| crystal | theory | result | experiment |
|---|---|---|---|
| sillenite Bi12TiO20 | r2SCAN | lattice parameter a 10.217 Å | a = 10.188 Å (X-ray diffraction) |
| alpha-aluminium oxide | HSE06 | lattice parameter a 4.753 Å; c lattice constant 12.977 Å | a = 4.758, c = 12.991 Å (α) |
| D024 HfPd3 | AM05 | lattice parameter a 5.576 Å; c lattice constant 9.147 Å | a = 5.606, c = 9.211 Å (TiNi3 type) |
| face-centered cubic metallic rhodium | optB88-vdW | lattice parameter a 3.833 Å | a = 3.804 Å (fcc, 298 K) |